Crystal	Space group	Case	Theory	Remark	Result
trigonal Se	P3121	+1.5% uniaxial strain along [1-100]	MACE-MPA-0+D3(BJ) (machine-learned potential)	-	lowest ω<sub>opt</sub>(Γ) (< 0 if imaginary) 83.30 cm^-1
Nb<sub>3</sub>ZnPt<sub>4</sub>	I4/mmm	-	HSE06 hybrid DFT	-	mean atomic volume 15.7 Å³ per atom
Th<sub>4</sub>N<sub>4</sub>Cl<sub>3</sub>F	Cm	-	DD-RSH-CAM	-	calculated electronic band gap 3.98 eV
TiSe<sub>2</sub>	Fd-3m	-	PET-OMAD-S (machine-learned potential)	-	bulk modulus K 47 GPa
Be<sub>4</sub>Se<sub>3</sub>O	P-43m	-1% uniaxial strain along [110]	DFT-LDA	without LO-TO splitting	highest Γ-point phonon frequency 663 cm^-1
Ru<sub>3</sub>Ga	I4/mmm	-	RPA@PBEsol	doubtful: it includes the strain energy of another functional's geometry	enthalpy of formation 0.00 eV atom⁻¹
CsRbNa<sub>2</sub>S<sub>2</sub>	P4mm	-	PET-MAD-S 1.6 (machine-learned potential)	-	mean atomic volume 28.9 Å³ per atom
ordered Si<sub>0.5</sub>Ge<sub>0.125</sub>Sn<sub>0.375</sub>	P2	-	r2SCAN+SOC	-	DOS near E<sub>F</sub> (about ±0.2 eV) 0.015 states/eV per atom
Sc<sub>4</sub>Mn<sub>5</sub>RuSn<sub>2</sub>	C2/m	-	r2SCAN meta-GGA	-	DOS near E<sub>F</sub> (about ±0.4 eV) 0.725 states/eV per atom; spin polarization ratio near the Fermi energy -42.26 %; ω<sub>max</sub>(Γ) of the simulation cell 240.8 cm^-1; maximum atom-resolved spin moment 3.823 μB; ΔE<sub>mix</sub> vs. P-3m1 Sc<sub>2</sub>Ru<sub>3</sub>Sn and P-3m1 Sc<sub>2</sub>Mn<sub>3</sub>Sn -11.35 meV/atom
TlHCl<sub>2</sub>	R-3m	-	AFQMC	-	E<sub>coh</sub> per atom 2.633 eV atom⁻¹
AgInGa4S4Se4	P-42m	-	DFT (PBEsol)	-	mean atomic volume 23.4 Å³ per atom
LiCa<sub>2</sub>Mg<sub>3</sub>Au<sub>6</sub>	Cmmm	-	MACE-MPA-0 (machine-learned potential)	-	Voigt–Reuss–Hill shear modulus 21.59 GPa; VRH-averaged elastic modulus E 57.72 GPa; ω<sub>max</sub>(Γ) of the simulation cell 257.2 cm^-1; ν<sub>VRH</sub> 0.337; speed of sound (longitudinal, polycrystalline) 3.075 km s⁻¹; v<sub>t</sub> (polycrystal) 1.526 km s⁻¹
In4NAs3	Amm2	-	DFT (PBEsol)	without LO-TO splitting	highest Γ-point phonon frequency 435 cm^-1
Al<sub>4</sub>PN<sub>3</sub>	Pm-3m	-	HISS	-	calculated electronic band gap 2.33 eV
Mg5VO6	C2/m	-	DFT (PBEsol)	-	lowest ω<sub>opt</sub>(Γ) (< 0 if imaginary) 263.8 cm^-1
Hf<sub>2</sub>N	P-3m1	-	AM05	-	DOS near E<sub>F</sub> (about ±0.2 eV) 0.810 states/eV per atom; average electron speed at the Fermi level 3.007 10⁵ m/s